DFT results

compound	case	functional	remark	stable defect charge at EF − EV = 0, with EV that of a-InGaZn4O7 [e]	equilibrium defect charge in the n-type limit, EF = EC of amorphous InGaZn4O7 [e]
Zn vacancy close to the interface between an amorphous Al2O3 layer and the amorphous InGaZn4O7 beneath it	at a depth of 2.4 Å in amorphous InGaZn4O7 from interface 1	hybrid DFT (HSE06)	one site in one model; shallow levels aren't counted; includes a wider rearrangement of the stack	0.00	-2